Computed values

We ran DFT (r2SCAN) on the neutral V_Mg defect (site 2 of 4) in PdMg3 (P63cm, No. 185) (in the palladium-rich limit, using a cell of 24 atoms) and found that its defect formation energy is 0.5 eV.
When the neutral V_Lu defect in Sc2LuYO6 (R3, No. 146) (relative to the pure elements, supercell of 40 atoms) is calculated with r2SCAN+D3(BJ), the defect formation energy is 14.3 eV.
When a neutral Sb-on-In antisite (next to 3 As and 1 Sb) in In2Al6AsSb7 (P3m1) (48-atom cell, from the pure elements) is calculated with DFT (PBEsol), the defect formation energy is 1.4 eV.
We ran HSE06+D3(BJ) on a neutral I vacancy in NbVI6 (P-31m) (24-atom cell, from the pure elements) (remark: doubtful: it includes the strain energy of another functional's geometry) and found that its defect formation energy is 2.6 eV.
We ran mBEEF on a neutral Sb vacancy (next to 1 Al and 3 In) in In3AlAs2Sb2 (P1) (32-atom cell, from the pure elements) (remark: doubtful: it includes the strain energy of another functional's geometry) and found that its defect formation energy is 2.5 eV.
When the neutral Pd_Ge defect (site 1 of 3) in TiPd3La2Ge4 (P-4m2, No. 115) (relative to the pure elements, supercell of 30 atoms) is calculated with hybrid DFT (HSE06) (remark: doubtful: it includes the strain energy of another functional's geometry), the defect formation energy is 0.3 eV.
We ran r2SCAN+rVV10+SOC on the neutral V_S defect in Pb4SSe3 (P21/m, No. 11) (relative to the pure elements, supercell of 32 atoms) and found that its defect formation energy is 2.3 eV.
When the neutral Ru_Si defect (site 1 of 2) in Ni2CoRuSi8 (I4/mmm, No. 139) (relative to the pure elements, supercell of 24 atoms) is calculated with DFT (PBEsol) (remark: doubtful: it relaxed to a cell whose proportions differ from the given one's by over 8%), the defect formation energy is 1.1 eV.
When a neutral Ta vacancy (next to 4 Mo and 10 Ta) in Ta3Mo (P4/nmm) (32-atom cell, Ta-rich) is calculated with DFT (r2SCAN), the defect formation energy is 4.2 eV.
We ran DFT (PBEsol) on the neutral V_N defect (next to 1 Si) in SnMg2SiN4 (P2221, No. 17) (relative to the pure elements, supercell of 32 atoms) and found that its defect formation energy is 3.2 eV.
We ran TM on the neutral Se_i defect in HgCd2Se3 (Cm, No. 8) (relative to the pure elements, supercell of 30 atoms) (remark: doubtful: it includes the strain energy of another functional's geometry) and found that its defect formation energy is 1.0 eV.
When the neutral V_Pt defect (site 1 of 4) in ZnPt8Sr3 (Cm, No. 8) (relative to the pure elements, supercell of 36 atoms) is calculated with DFT (r2SCAN) (remark: doubtful: a reported test of magnetic order or of stability may not show what is said of it), the defect formation energy is 1.3 eV.
When the neutral Zn_Bi defect in Bi2ZnO6 (P-31m, No. 162) (relative to the pure elements, supercell of 27 atoms) is calculated with DFT (r2SCAN), the defect formation energy is 3.5 eV.
We ran hybrid DFT (HSE06) on the neutral V_Zr defect (15-fold site) in Zn7Pd2Zr3 (C2/m, No. 12) (relative to the pure elements, supercell of 36 atoms) (remark: doubtful: it includes the strain energy of another functional's geometry) and found that its defect formation energy is 1.2 eV.
When the neutral V_Zr defect in Zn4FeZr (F-43m, No. 216) (relative to the pure elements, supercell of 24 atoms) is calculated with MACE-MPA-0 (machine-learned potential), the defect formation energy is 1.9 eV.
When the neutral Sn_Mg defect in Sn2Mg (R32, No. 155) (in the tin-rich limit, using a cell of 24 atoms) is calculated with DFT (PBEsol), the defect formation energy is -0.2 eV.
When the neutral Lu_i defect in LuYLa2O6 (R3, No. 146) (relative to the pure elements, supercell of 30 atoms) is calculated with r2SCAN+D3(BJ)-ATM (remark: doubtful: the cell, or its vacuum, may be too small for this result), the defect formation energy is 3.4 eV.
We ran hybrid DFT (HSE06) on the neutral V_Sr defect in AuSr2 (Pnnm, No. 58) (in the gold-rich limit, using a cell of 24 atoms) (remark: doubtful: it includes the strain energy of another functional's geometry) and found that its defect formation energy is 1.0 eV.
We ran DFT (PBEsol) on the neutral Ta_Ru defect in RuTa2 (Cmcm, No. 63) (in the ruthenium-rich limit, using a cell of 36 atoms) and found that its defect formation energy is 0.4 eV.
We ran TPSS on the neutral V_Sb defect (site 5 of 6) in Al4GaInSb6 (P1, No. 1) (relative to the pure elements, supercell of 24 atoms) (remark: doubtful: it includes the strain energy of another functional's geometry) and found that its defect formation energy is 2.7 eV.
When the neutral F_i defect in Al3GaIn2Sb6 (P-4m2, No. 115) (relative to the pure elements, supercell of 24 atoms) is calculated with SevenNet-0 (machine-learned potential), the defect formation energy is -3.0 eV.
We ran DFT (r2SCAN) on the neutral V_Ga defect in gallium(II) sulfide (Pnnm, No. 58) (in the sulfur-rich limit, using a cell of 64 atoms) and found that its defect formation energy is 1.8 eV.
When the neutral V_Sn defect (site 2 of 6) in Sn3Ge3Si (Imm2, No. 44) (relative to the pure elements, supercell of 28 atoms) is calculated with rev-vdW-DF2 (remark: doubtful: it includes the strain energy of another functional's geometry), the defect formation energy is 1.2 eV.
When the neutral V_Nb defect in MoNbS2Se2 (P-1, No. 2) (relative to the pure elements, supercell of 24 atoms) is calculated with rVV10 (remark: doubtful: it relaxed to a cell whose proportions differ from the given one's by over 8%), the defect formation energy is 4.9 eV.
When a neutral Pd vacancy (site 1 of 2) in MgPd3Au12 (P4/mmm) (32-atom cell, from the pure elements) is calculated with DFT (r2SCAN), the defect formation energy is 0.8 eV.
When the neutral H_i defect in Ta2TiZrSi8 (Amm2, No. 38) (relative to the pure elements, supercell of 36 atoms) is calculated with DFT (PBEsol) (remark: doubtful: it relaxed to a cell whose proportions differ from the given one's by over 8%), the defect formation energy is 1.1 eV.
When a neutral Al-on-Ag antisite in La3Ag2Al7 (R-3m) (48-atom cell, from the pure elements) is calculated with DFT (PBEsol), the defect formation energy is 0.3 eV.
When the neutral N_i defect in InPdTi (P63/mmc, No. 194) (relative to the pure elements, supercell of 36 atoms) is calculated with r2SCAN+SOC (remark: doubtful: it includes the strain energy of another functional's geometry), the defect formation energy is 0.0 eV.
When the neutral V_Si defect (site 5 of 5) in Mo4Ge3Si5 (P4mm, No. 99) (relative to the pure elements, supercell of 48 atoms) is calculated with DFT (PBEsol), the defect formation energy is 3.1 eV.
We ran DFT (PBEsol) on the neutral Li_i defect in VY6O12 (R-3, No. 148) (relative to the pure elements, supercell of 38 atoms) and found that its defect formation energy is -3.1 eV.
When the neutral Mn_V defect in Al2Ir2Mn2VTa (P-4m2, No. 115) (relative to the pure elements, supercell of 32 atoms) is calculated with DFT (r2SCAN) (remark: doubtful), the defect formation energy is 0.6 eV.
When the neutral Fe_i defect in FeNaFr2Cl6 (Fm-3m, No. 225) (relative to the pure elements, supercell of 30 atoms) is calculated with DFT (r2SCAN) (remark: doubtful), the defect formation energy is 0.9 eV.